NH3-mediated hydrolytic cleavage of the Si–Si bond of the silicon model cluster SiH2(OH)-SiH3 in water, explicit solvation by 3 further H2O, 1 mol dm⁻³ etchant, by an associative mechanism | ωB97M-V/C-PCM//B3LYP-D4 (remark: this method missed its lab check; the change with temperature is unreliable) | log10 of the Eyring rate per bond in s⁻¹ (80 °C, 1 mol/L of etchant): 3.6
cleavage of the Al–O bond by H2O2 (O–O bond retained) in water for the Al(OH)F(H2O)-OAl(OH)2(H2O) cluster model of Al2O3, explicit solvation by 3 further H2O, 1 mol dm⁻³ etchant, mechanism in which the metal first coordinates the new ligand | LC-ωPBE-D3(BJ)/SMD//B3LYP-D4 (remark: this method missed its lab check; the change with temperature is unreliable; the metal has fewer neighbors than in many solids, so may react far more easily than its film; the metal may hold too few waters; ωB97M-V's barriers on metals are below measured ones; forms with a further bridge, which can be much lower, were left out) | log10 of the Eyring rate per bond in s⁻¹ (80 °C, 1 mol/L of etchant): 5.3
the aqueous cleavage of the Si-Si bond of SiH3-SiH3 (a cluster model of silicon) by HF2⁻, 2 further explicit waters, etchant at 1 mol/L, associative path | LC-ωPBE-D3(BJ)/SMD//B3LYP-D4 (remark: this method missed its lab check; the change with temperature is unreliable) | log10 of the Eyring rate per bond in s⁻¹ (80 °C, 1 mol/L of etchant): -5.3
the aqueous cleavage of the Si-N bond of Si(NH2)(OH)2-NHSiH3 (a cluster model of silicon nitride) by H3PO4 with H3O⁺, 3 further explicit waters, etchant at 1 mol/L, its parts already together, associative path | r2SCAN-D4/SMD//B3LYP-D4 (remark: this method missed its lab check; the change with temperature is unreliable; probably overstates the barrier, as another protonated group would leave first; ωB97M-V's Si-N barriers are far below those from measured etch rates) | log10 of the Eyring rate per bond in s⁻¹ (80 °C, 1 mol/L of preassociated etchant): 9.4 | log10 of the Eyring rate per bond in s⁻¹ (160 °C, 1 mol/L of preassociated etchant): 10.0
Si–N bond cleavage by HF2⁻ at Si(NH2)2-NH in the Si(NH2)2NH(SiH2NH)3 ring (silicon nitride cluster model) in aqueous solution, explicit solvation by 3 further H2O, 1 mol dm⁻³ etchant, by an associative mechanism | ωB97M-V/C-PCM//B3LYP-D4 (remark: this method missed its lab check; the change with temperature is unreliable; probably overstates the barrier, as another protonated group would leave first; ωB97M-V's Si-N barriers are far below those from measured etch rates) | log10 of the Eyring rate per bond in s⁻¹ (80 °C, 1 mol/L of etchant): 2.5
the aqueous cleavage of the Si-O bond of Si(OH)-O at a corner of the cube Si8O12, whose other corners bear H (a cluster model of SiO2) by HF2⁻, 3 further explicit waters, etchant at 1 mol/L, associative path | PBE0-D3(BJ)/SMD//B3LYP-D4 (remark: this method missed its lab check; the change with temperature is unreliable) | log10 of the Eyring rate per bond in s⁻¹ (80 °C, 1 mol/L of etchant): 2.4
attack of HF on Sn(CH3)(OH)2-OSn(OH)2CH3 (a cluster representing a tin-oxo resist) that breaks the Sn–O bond in water, explicit solvation by 3 further H2O, 1 mol dm⁻³ etchant, mechanism in which the metal first coordinates the new ligand | LC-ωPBE-D3(BJ)/SMD//B3LYP-D4 (remark: this method missed its lab check; the change with temperature is unreliable; the metal has fewer neighbors than in many solids, so may react far more easily than its film; the metal may hold too few waters; ωB97M-V's barriers on metals are below measured ones; forms with a further bridge, which can be much lower, were left out) | log10 of the Eyring rate per bond in s⁻¹ (80 °C, 1 mol/L of etchant): 8.9
Sc–N bond cleavage in Sc(OH)2(H2O)-NHSc(OH)2(H2O) (a cluster model of ScN) by HF2⁻ in aqueous solution, explicit solvation by 3 further H2O, 1 mol dm⁻³ etchant, mechanism in which the metal first coordinates the new ligand | PBE0-D3(BJ)/SMD//B3LYP-D4 (remark: this method missed its lab check; the change with temperature is unreliable; the metal has fewer neighbors than in many solids, so may react far more easily than its film; the metal may hold too few waters; ωB97M-V's barriers on metals are below measured ones; forms with a further bridge, which can be much lower, were left out) | log10 of the Eyring rate per bond in s⁻¹ (80 °C, 1 mol/L of etchant): 7.0
aqueous-phase Si-C oxidation of SiF3-CH2SiH3 (cluster model of either SiC or SiCO) by H2O2, multistep oxidation in 1 M etchant with 3 extra explicit solvent waters | PBE0-D3(BJ)/SMD//B3LYP-D4 (remark: this method missed its lab check; the change with temperature is unreliable) | log10 of the Eyring rate per bond in s⁻¹ (80 °C, 1 mol/L of etchant): -5.8
the aqueous cleavage of the Zr-N bond of Zr(OH)3-NHZr(OH)3 (a cluster model of the oxidised surface of a nitride of Zr) by H3PO4, 3 further explicit waters, etchant at 1 mol/L, a path on which the metal first binds the new group | ωB97M-V/C-PCM//B3LYP-D4 (remark: this method missed its lab check; the change with temperature is unreliable; the metal has fewer neighbors than in many solids, so may react far more easily than its film; the metal may hold too few waters; ωB97M-V's barriers on metals are below measured ones; forms with a further bridge, which can be much lower, were left out) | log10 of the Eyring rate per bond in s⁻¹ (80 °C, 1 mol/L of etchant): 1.9 | log10 of the Eyring rate per bond in s⁻¹ (160 °C, 1 mol/L of etchant): 4.0
aqueous-phase Si–O bond cleavage by H2O in a Si(CH3)(OH)2-OH cluster model of low-k organosilicate glass, associative reaction in pure water with 3 more waters included explicitly | DLPNO-CCSD(T)/CBS//B3LYP-D4 plus ωB97M-V/SMD solvation (remark: this method missed its lab check; the change with temperature is unreliable) | log10 of the Eyring rate per bond in s⁻¹ (80 °C, in pure water): -6.8 | log10 of the Eyring rate per bond in s⁻¹ (160 °C, in pure water): -5.0
aqueous cleavage of the Si-O bond of Si(OH)3-OB(OH)3⁻ (a cluster model of borosilicate glass) by HO2⁻ (keeping its O-O bond), explicit solvation by 3 further H2O, 1 mol dm⁻³ etchant, by an associative mechanism | r2SCAN-D4/SMD//B3LYP-D4 (remark: this method missed its lab check; the change with temperature is unreliable; continuum solvation is poor at so high a charge) | log10 of the Eyring rate per bond in s⁻¹ (80 °C, 1 mol/L of etchant): 3.4
breaking of the silicon–silicon bond in SiH2(OH)-SiH3 (a molecular model of silicon) by the F⁻ anion with the NH4⁺ cation in water, reactants plus 3 explicit H2O, preformed etchant complex conc. 1 M, associative mechanism | ωB97M-V/C-PCM//B3LYP-D4 (remark: this method missed its lab check; the change with temperature is unreliable) | log10 of the Eyring rate per bond in s⁻¹ (80 °C, 1 mol/L of preassociated etchant): 3.6
aqueous cleavage of the Si-Si bond of SiH(OSiH3)(SiH3)-SiH3 (a cluster model of silicon's native oxide) by F⁻ with NH4⁺, reactants plus 3 explicit H2O, preformed etchant complex conc. 1 M, associative mechanism | r2SCAN-D4/SMD//B3LYP-D4 (remark: this method missed its lab check; the change with temperature is unreliable) | log10 of the Eyring rate per bond in s⁻¹ (80 °C, 1 mol/L of preassociated etchant): -0.5
borosilicate glass B-O scission by H2F3⁻ (aqueous, cluster model B(OH)F-OSi(OH)3), explicit solvation by 3 further H2O, 1 mol dm⁻³ etchant, by an associative mechanism | ωB97M-V/C-PCM//B3LYP-D4 (remark: this method missed its lab check; the change with temperature is unreliable; rough, as its top isn't a saddle) | log10 of the Eyring rate per bond in s⁻¹ (80 °C, 1 mol/L of etchant): 6.0
the aqueous oxidation of the Si-H bond of SiH(SiH3)2-H (a cluster model of silicon) by H2O2, 6 further explicit waters, etchant at 1 mol/L, multistep oxidation | LC-ωPBE-D3(BJ)/SMD//B3LYP-D4 (remark: this method missed its lab check; the change with temperature is unreliable) | log10 of the Eyring rate per bond in s⁻¹ (80 °C, 1 mol/L of etchant): -13.5
solution-phase oxidation of the Ge-Ge linkage of GeH2(GeH3)-GeH3 (a molecular cluster representing germanium) by H2O2 together with HF in water, +3 explicit H2O, [preassociated etchant] = 1 M, one-step oxidation | r2SCAN-D4/SMD//B3LYP-D4 (remark: this method missed its lab check; the change with temperature is unreliable; B3LYP-D4 and ωB97M-V disagree, so the saddle may be misplaced; ωB97M-V's barriers for Ge and SiGe are far above those from measured etch rates) | log10 of the Eyring rate per bond in s⁻¹ (80 °C, 1 mol/L of preassociated etchant): -3.4
H3PO4-induced Ge–O bond rupture in the germanium model cluster GeH(GeH3)2–OH in aqueous media, explicit solvation by 3 further H2O, 1 mol dm⁻³ etchant, by an associative mechanism | PBE0-D3(BJ)/SMD//B3LYP-D4 (remark: this method missed its lab check; the change with temperature is unreliable; rough, as its top isn't a saddle) | log10 of the Eyring rate per bond in s⁻¹ (80 °C, 1 mol/L of etchant): 3.9
the aqueous cleavage of the Si-N bond of Si(OH)3-NH2 (a cluster model of silicon nitride) by H3PO4, 6 further explicit waters, etchant at 1 mol/L, associative path | ωB97M-V/C-PCM//B3LYP-D4 (remark: this method missed its lab check; the change with temperature is unreliable; ωB97M-V's Si-N barriers are far below those from measured etch rates) | log10 of the Eyring rate per bond in s⁻¹ (80 °C, 1 mol/L of etchant): 9.4 | log10 of the Eyring rate per bond in s⁻¹ (160 °C, 1 mol/L of etchant): 8.0
the aqueous cleavage of the Si-H bond of SiH(SiH3)2-H (a cluster model of silicon) by HF, 4 further explicit waters, etchant at 1 mol/L, associative path | r2SCAN-D4/SMD//B3LYP-D4 (remark: this method missed its lab check; the change with temperature is unreliable) | log10 of the Eyring rate per bond in s⁻¹ (80 °C, 1 mol/L of etchant): 0.2
Ge–O bond cleavage in Ge(OH)3-OSiH3 (a cluster model of SiGe oxide) by H3PO4 in aqueous solution, with 1 more explicit water and 1 M etchant, adduct-forming associative path | LC-ωPBE-D3(BJ)/SMD//B3LYP-D4 (remark: this method missed its lab check; the change with temperature is unreliable) | log10 of the Eyring rate per bond in s⁻¹ (80 °C, 1 mol/L of etchant): 4.8 | log10 of the Eyring rate per bond in s⁻¹ (160 °C, 1 mol/L of etchant): 4.2
combined attack of HF and H3O⁺ in water that cleaves the Sn–N bond of the oxidized tin nitride surface model SnF3-NHSn(OH)3, pathway with the new ligand coordinating to the metal first, 3 additional explicit waters, preformed etchant complex at 1 mol/L | ωB97M-V/C-PCM//B3LYP-D4 (remark: this method missed its lab check; the change with temperature is unreliable; the metal has fewer neighbors than in many solids, so may react far more easily than its film; the metal may hold too few waters; ωB97M-V's barriers on metals are below measured ones; forms with a further bridge, which can be much lower, were left out) | log10 of the Eyring rate per bond in s⁻¹ (80 °C, 1 mol/L of preassociated etchant): 2.0
GeH2(OH)-GeH3 as a germanium cluster model, Ge-Ge bond oxidized by CH3CO3H(aq) with HF(aq), stepwise oxidation by 1 molar preassociated etchant with 3 added explicit waters | LC-ωPBE-D3(BJ)/SMD//B3LYP-D4 (remark: this method missed its lab check; the change with temperature is unreliable; ωB97M-V's barriers for Ge and SiGe are far above those from measured etch rates) | log10 of the Eyring rate per bond in s⁻¹ (80 °C, 1 mol/L of preassociated etchant): -8.5
Al–O bond-breaking step in the wet etching of Al2O3 (modeled by the Al(OH)2(H2O)-OAl(OH)2(H2O) cluster) by aqueous HO2⁻ with retention of the etchant's O–O bond, explicit solvation by 3 further H2O, 1 mol dm⁻³ etchant, mechanism in which the metal first coordinates the new ligand | r2SCAN-D4/SMD//B3LYP-D4 (remark: this method missed its lab check; the change with temperature is unreliable; the metal has fewer neighbors than in many solids, so may react far more easily than its film; the metal may hold too few waters; ωB97M-V's barriers on metals are below measured ones; forms with a further bridge, which can be much lower, were left out) | log10 of the Eyring rate per bond in s⁻¹ (80 °C, 1 mol/L of etchant): 7.1
Sc–O bond cleavage in ScCl2(H2O)-OSc(OH)2(H2O) (a cluster model of Sc2O3) by H3PO4 in aqueous solution, explicit solvation by 3 further H2O, 1 mol dm⁻³ etchant, mechanism in which the metal first coordinates the new ligand | LC-ωPBE-D3(BJ)/SMD//B3LYP-D4 (remark: this method missed its lab check; the change with temperature is unreliable; the metal has fewer neighbors than in many solids, so may react far more easily than its film; the metal may hold too few waters; ωB97M-V's barriers on metals are below measured ones; forms with a further bridge, which can be much lower, were left out) | log10 of the Eyring rate per bond in s⁻¹ (80 °C, 1 mol/L of etchant): 6.1 | log10 of the Eyring rate per bond in s⁻¹ (160 °C, 1 mol/L of etchant): 7.1
aqueous cleavage of the Si-C bond of SiF3-CH2OH (a cluster model of a low-k film, as made or after a plasma) by OH⁻, explicit solvation by 3 further H2O, 1 mol dm⁻³ etchant, by an associative mechanism | PBE0-D3(BJ)/SMD//B3LYP-D4 (remark: this method missed its lab check; the change with temperature is unreliable) | log10 of the Eyring rate per bond in s⁻¹ (80 °C, 1 mol/L of etchant): -7.4
the aqueous cleavage of the Si-Ge bond of SiH2(OH)-GeH3 (a cluster model of SiGe) by F⁻, 3 further explicit waters, etchant at 1 mol/L, associative path | PBE0-D3(BJ)/SMD//B3LYP-D4 (remark: this method missed its lab check; the change with temperature is unreliable; rough, as its top isn't a saddle; ωB97M-V's barriers for Ge and SiGe are far above those from measured etch rates) | log10 of the Eyring rate per bond in s⁻¹ (80 °C, 1 mol/L of etchant): 5.8
wet chemical oxidation of the Si-Ge bond in SiGe (cluster model Si(OH)3-GeH3) by aqueous H2SO5, stepwise oxidation by 1 molar preassociated etchant with 3 added explicit waters | ωB97M-V/C-PCM//B3LYP-D4 (remark: this method missed its lab check; the change with temperature is unreliable; ωB97M-V's barriers for Ge and SiGe are far above those from measured etch rates) | log10 of the Eyring rate per bond in s⁻¹ (80 °C, 1 mol/L of preassociated etchant): -3.2 | log10 of the Eyring rate per bond in s⁻¹ (130 °C, 1 mol/L of preassociated etchant): -2.5
Si–O bond cleavage in Si(OH)2F-OSi(OH)3 (a cluster model of SiO2) by HF2⁻ in aqueous solution, with 1 more explicit water and 1 M etchant, adduct-forming associative path | LC-ωPBE-D3(BJ)/SMD//B3LYP-D4 (remark: this method missed its lab check; the change with temperature is unreliable; with so few waters the barrier may be far off) | log10 of the Eyring rate per bond in s⁻¹ (80 °C, 1 mol/L of etchant): 5.5
the aqueous cleavage of the Si-C bond of Si(OH)2F-CH3 (a cluster model of a low-k organosilicate) by F⁻ with NH4⁺, 3 further explicit waters, etchant at 1 mol/L, its parts already together, associative path | PBE0-D3(BJ)/SMD//B3LYP-D4 (remark: this method missed its lab check; the change with temperature is unreliable) | log10 of the Eyring rate per bond in s⁻¹ (80 °C, 1 mol/L of preassociated etchant): -13.1
Ta–O bond cleavage in TaO(OH)2-OTaO(OH)2 (a cluster model of Ta2O5) by HF2⁻ in aqueous solution, +1 explicit H₂O, etchant 1 mol/L, metal coordinates the incoming group first | ωB97M-V/C-PCM//B3LYP-D4 (remark: this method missed its lab check; the change with temperature is unreliable; the metal has fewer neighbors than in many solids, so may react far more easily than its film; the metal may hold too few waters; with so few waters the barrier may be far off; ωB97M-V's barriers on metals are below measured ones; forms with a further bridge, which can be much lower, were left out) | log10 of the Eyring rate per bond in s⁻¹ (80 °C, 1 mol/L of etchant): 1.3
the aqueous cleavage of the Si-O bond of Si(CH3)(OH)2-OSi(OH)3 (a cluster model of a low-k organosilicate) by HF2⁻ with NH4⁺, 3 further explicit waters, etchant at 1 mol/L, its parts already together, associative path | LC-ωPBE-D3(BJ)/SMD//B3LYP-D4 (remark: this method missed its lab check; the change with temperature is unreliable) | log10 of the Eyring rate per bond in s⁻¹ (80 °C, 1 mol/L of preassociated etchant): 2.4